| formula | space group | case | functional | remark | isotropic hyperfine coupling constant of ¹⁷⁷Hf [MHz] | ¹⁷⁷Hf dipolar HFC A_dip (A∥ = A_iso + 2A_dip) [MHz] |
|---|---|---|---|---|---|---|
| monoclinic HfO2 | #14 | mercury at the hafnium position (Hg_{Hf}), charge -1, spin 1/2, about C1 symmetry, nucleus: Hf with 7 O at 2.01 to 2.32 Å, 4.65 Å from the atom with the most spin | PBEsol on HSE06 geometries | the isotropic part lacks core polarization | 12.4 | 2.31 |